Simulation summary

[PET-OMat-S (machine-learned potential)] AlGeLa3 (Pm-3m): shear modulus (Hill average) = 24.19 GPa, Young's modulus (Hill average) = 58.88 GPa, elastic constant C11 = 101.5 GPa, elastic constant C12 = 1.29 GPa, elastic constant C44 = 14.14 GPa, Poisson's ratio (Hill average) = 0.217
[mBJ] scheelite-type LaNaO8W2 (I-4): theoretical smallest direct gap = 4.873 eV; vs measured: LaNaO8W2 (I41/a): optical gap = 4.07 eV (powder, UV absorption spectroscopy)